According to transition-state theory on optB88-vdW//r2SCAN+rVV10, the reaction Ru(dmbd)(CO)3 → Ru(dmbd)(CO)2* + CO (Ru(dmbd)(CO)3 = tricarbonyl(2,3-dimethylbutadiene)ruthenium) on H-terminated Si(100)-(2×1), one H per surface dimer atom (lateral cell area 1.18 nm², under 10 Pa of gas) (remark: r2SCAN+rVV10 missed its lab check on sticking probabilities; with estimated vibrations) has a log10 of the net rate per site in s⁻¹ at 150 °C, ignoring competing reactions of -10.9, a log10 of the net rate per site in s⁻¹ at 250 °C, ignoring competing reactions of -8.9, a log10 of the net rate per site in s⁻¹ at 350 °C, ignoring competing reactions of -7.4 and a log10 of the net rate per site in s⁻¹ at 450 °C, ignoring competing reactions of -6.4.
According to one-shot HSE06 on r2SCAN+rVV10 orbitals and geometries, a free-standing (101) slab of polar orthorhombic (Pca21) Hf0.5Zr0.5O2 with 6 cation layers (P ∥ c, alt. Hf/Zr planes, 1×2 cell, 1 O²⁻ per 74 Å² relocated from (−) face to (+) face) (remark: not checked against measurements; the k-mesh can miss a band edge) has a depth of the bulk conduction band minimum below the vacuum level of the positive polar face of 2.13 eV and an EA (bulk band edge, negative polar face) of 1.55 eV.
At the r2SCAN on r2SCAN+rVV10 geometries level, a C atom (bonded to O and 2 C; one of 2 alike) of intact adsorbed acetylacetone (enol) on pristine GaAs (110) facet (at a coverage of 0.74/nm²) (remark: less sure, as electrons probably drifted into a level that the hole pulls down) shows a QTAIM charge of C in the presence of the core hole, including the hole's charge of -0.50 e and an increase in the adsorbate's Bader electron population with the core hole (an overestimate of the charge transfer) of 0.63.
At the rev-vdW-DF2 level, Rh(cyclo[CCHCHCHCH])(CO)2 adsorbed on Al/Rh-terminated RhAl(110) (remark: this method missed its lab check) shows a formation energy referenced to solid Rh and gas-phase CH4, H2O and H2 of 7.92 eV.
According to B2GP-PLYP-D3(BJ)//ωB97X-D3(BJ), dissociative electron capture by FeF to give Fe + F⁻ in the gas phase (remark: not checked against measurements; a ground state's spin is unsure) has a thermochemical threshold at 0 K of 1.24 eV.
According to r2SCAN+rVV10, the reaction [C2H3O2]* + AlMe2(OiPr) → Me* + [C2H3O2]AlMe(OiPr) (AlMe2(OiPr) = isopropoxodimethylaluminium) at a full inhibitor layer of acetic acid (bound by AcOH + OH* → C2H3O2* + H2O; 3.4 per nm²) on amorphous SiO2 film surface with an areal OH density of 4.1/nm² (1.45 nm² surface unit cell) (remark: not checked against measurements; one patch of a glass that a learned potential made; the slab has a lower form) has a reaction energy to the adsorbed products, relative to the separated reactants of -1.97 eV and an overall energy change of reaction from isolated reactants to isolated products of -1.09 eV.
At the r2SCAN ΔSCF on r2SCAN+rVV10 geometries level, a surface O atom (bonded to 3 Zr, and to Si of the adsorbate; 0.8 Å below the adsorbate-free surface's top heavy atom) beside reacted SiHCl3 (split into Cl2HSi (on O and Zr) and Cl (on Zr)) on hydroxylated monoclinic ZrO2(-111) surface (4.5 bridging OH/nm²) (at a coverage of 0.75/nm²) (remark: its lab check passed, but had no case like this; other products may be lower) shows a BE(O 1s) relative to E_vac of the surface prior to adsorption (single-line experimental calibration) of 535.34 eV, an O 1s chemical shift referenced to the substrate's own O 1s line of 0.68 eV, an initial-state part of BE(O 1s) − BE(substrate O 1s) of 0.35 eV and a relaxation contribution to the O 1s chemical shift with respect to the substrate peak of 0.33 eV.
According to DFT (PBEsol), the C atom occupying a grain-boundary interstice in hcp Ru, asymmetric 22° boundary, (10 -9 -1 7)/(5 -11 6 7) (site ranked 31 of 101 by stability with a machine-learned interatomic potential (1 = most stable), 0.84 solute atoms/nm²) (remark: not checked against measurements; the solute changed the boundary's structure) has a solute segregation energy with respect to the most stable solute site in bulk Ru (negative for attraction) of -1.23 eV.
According to PBEsol on rescaled r2SCAN geometries, hydrogen hopping between interstitial positions in niobium trialuminide in I4/mmm (remark: not checked against measurements) has a migration energy for three-dimensional diffusion excluding zero-point energy of 1.02 eV and a 3D diffusion barrier with r2SCAN zero-point correction of 1.01 eV.
According to HSE06 on r2SCAN geometries, an O atom (bonded to 1 In, 1 Ga and 2 Zn; 3.35 Å from the defect) at interstitial H (charge -1; as a hydroxyl; nearest metals Ga at 2.4 Å, Ga at 2.5 Å, Zn at 2.5 Å, Ga at 2.6 Å and In at 2.7 Å) in amorphous InGaZnO4 cooled from the melt at 3 K/ps (remark: such values missed their lab check; a learned potential made the glass; metals trap two of the electrons, and in HSE06 such forms are almost never as stable as charge +1; includes a lasting rearrangement of the glass; the sign means little, as η is near 1) has a ¹⁷O quadrupole coupling constant (C_Q) of -2.33 MHz.
At the RPBE//rev-vdW-DF2 level, Ti(CH3CH(CH3)OH)(CH3CH(CH3)O)3N adsorbed on N/Ti-terminated TiN(100) (remark: the same calculation in rev-vdW-DF2 missed its lab check) shows a formation energy relative to Ti(s), CH4(g), H2O(g), NH3(g) and H2(g) of 7.59 eV.
At the r2SCAN-D4//ωB97X-D3(BJ) level, the gas-phase dissociation GaMe2(dmp) → GaMe(dmp) + CH3 (dmp: 3-dimethylaminopropyl) (remark: not checked against measurements) shows a bond strength (BDE, 0 K) of 3.04 eV.
According to DFT (r2SCAN), an O atom (bonded to 1 Ga and 3 Zn; to 1 Ga and 2 Zn without the defect; 2.58 Å from the defect) at an O vacancy (charge +2; the missing O was bonded to 1 In, 1 Ga and 2 Zn; nearest metals Zn at 1.8 Å, In at 2.3 Å, Zn at 2.5 Å, Zn at 3.0 Å and Ga at 3.1 Å) in amorphous phase of In-Ga-Zn-O with 1:1:2 cation stoichiometry (remark: not checked against measurements; a learned potential made the glass; includes a lasting rearrangement of the glass; without the cell's charged background, about 0.2 eV higher per unit of positive charge; with the core hole its sign may differ) has an initial-state contribution to the O 1s binding energy shift from the average over O atoms in the defect-free film of 0.38 eV and an O 1s binding energy shift in the initial-state approximation, relative to the same atom without the defect of 0.61 eV.
At the ωB97M-V//ωB97X-D3(BJ) level, the gas-phase dissociative electron attachment e⁻ + GeMe2(vinyl) → GeMe2 + C2H3⁻ (remark: not checked against measurements; a structure keeps a stray imaginary mode) shows a thermochemical threshold at 0 K of 1.70 eV.
According to CCSD(T)//PBE0-D3(BJ), the gas-phase reaction InH2(NEtMe) → InH2 + NEtMe (remark: not checked against measurements) has a BDE_298 of 273.8 kJ/mol.
According to harmonic transition-state theory on rev-vdW-DF2, cyclo[CH(SiI3)CHCHCHCH]* dissociation to (Cp)* and SiI3* over Si-terminated C49 TiSi2(021) (indexed with a < c < b) (remark: this method missed its lab check on barriers; the surface itself rearranges; an adsorbate has partly split) has a base-10 logarithm of the per-site reverse rate constant in s⁻¹ at 300 °C and unit coverages of -0.3.
At the a collision-limit estimate on r2SCAN-D4//PBE0-D3(BJ) level, the gas-phase reaction Ga(CF3)3 → Ga(CF3)2 + CF3 (remark: not checked against measurements) shows a log10 of an upper bound on the high-pressure rate constant in s⁻¹ at 200 °C of -9.0, a log10 of an upper bound on the high-pressure rate constant in s⁻¹ at 300 °C of -3.9 and a log10 of an upper bound on the high-pressure rate constant in s⁻¹ at 400 °C of -0.4.
At the ωB97M-V/C-PCM//B3LYP-D4 level, the aqueous cleavage of the Si-O bond of Si(OH)2-O in the ring Si(OH)2O(Si(OH)2O) (a cluster model of strained SiO2) by water (pure water, 3 explicit water molecules added, via the associative pathway) (remark: this method missed its lab check) shows an activation free energy at 25 °C (largest rise from the reactants or any earlier minimum) of 20.5 kJ/mol and a lg(k/s⁻¹) per bond from Eyring theory in pure H2O at 25 °C of 9.2.
According to RPBE//rev-vdW-DF2, CH3CCH(ads) → CH2CCH(ads) + H(ads) on hexagonal MoSi2(10-11) (Si termination) (remark: not checked against measurements) has a ΔE_rxn (species adsorbed separately) of 0.20 eV.
At the PBEsol (partly with r2SCAN force constants) + T-matrix and Boltzmann transport level, interstitial Li in alpha-Al2O3 in R-3c (charge +1, no free-carrier scattering, 1e20 defects/cm³, averaged over directions) (remark: the same calculation in r2SCAN missed its lab check on dopants that give free carriers; the defect's scattering is probably a little low) shows a κ_lat(200 K) of 62.3 W/(m·K), a κ_lat(400 K) of 23.6 W/(m·K) and a κ_lat(600 K) of 15.2 W/(m·K).
At the r2SCAN+rVV10 level, a free-standing (101) slab of polar orthorhombic (Pca21) HfO2 with 8 cation layers (polar c axis, -3% in-plane biaxial strain, unpassivated, face labels refer to the polarization before relaxation) (remark: this method missed its lab check; the film left that phase as it relaxed, and what it became depends on the search) shows an interlayer relaxation between cation layers 1 and 2 relative to the bulk (numbered from the positive polar surface) of -0.7 %, an interlayer relaxation between cation layers 2 and 3 relative to the bulk (numbered from the positive polar surface) of 8.0 %, an interlayer relaxation between cation layers 3 and 4 relative to the bulk (numbered from the positive polar surface) of 8.4 %, an interlayer relaxation between cation layers 4 and 5 relative to the bulk (numbered from the positive polar surface) of 6.0 %, an interlayer relaxation between cation layers 5 and 6 relative to the bulk (numbered from the positive polar surface) of 8.4 % and an interlayer relaxation between cation layers 6 and 7 relative to the bulk (numbered from the positive polar surface) of 8.1 %.
At the r2SCAN + T-matrix and Boltzmann transport level, Pt on Si's site in 4H-SiC in P63mc (4H polytype, hexagonal (h) Si site, charge +2, no free-carrier scattering, 1e20 defects/cm³, averaged over directions) (remark: this method missed its lab check on dopants that give free carriers; the defect's scattering is probably a little low) shows a phonon thermal conductivity at 300 K with defect-induced force-constant changes but no mass difference of 289 W/(m·K).
According to LAK on r2SCAN geometries, an O atom (bonded to 1 In and 3 Zn; 3.77 Å from the defect) at an O vacancy holding one H (charge +1; as H on metal; the missing O was bonded to 2 In, 1 Ga and 1 Zn; nearest metals Ga at 2.0 Å, In at 2.3 Å, In at 2.5 Å, Zn at 2.5 Å and In at 3.4 Å) in amorphous In-Ga-Zn oxide (In:Ga:Zn = 5:1:3) (remark: such values missed their lab check; a learned potential made the glass) has a ¹⁷O quadrupole coupling constant (C_Q) of 3.16 MHz.
According to HSE06 on r2SCAN geometries, an O atom (neighbours Ga at 1.88 Å (which has 3 O), Ga at 1.97 Å (5 O), Ga at 2.03 Å (4 O); 2.02 Å from the defect) at an O vacancy holding one H (charge 0; as H on metal; the missing O was bonded to 3 Ga; nearest metals Ga at 1.8 Å, Ga at 1.8 Å, Ga at 1.9 Å, Ga at 3.1 Å and Ga at 3.7 Å) in Ga2O3 with an amorphous structure (remark: not checked against measurements; a learned potential made the glass; this form is never the stable one in HSE06) has a one-third of the trace of the ¹⁷O hyperfine tensor of -48.8 MHz, a principal value of A(¹⁷O) with the smallest magnitude of -40.5 MHz, a ¹⁷O hyperfine principal value (intermediate in magnitude) of -40.8 MHz and a ¹⁷O hyperfine coupling Azz (largest-magnitude principal value) of -65.1 MHz.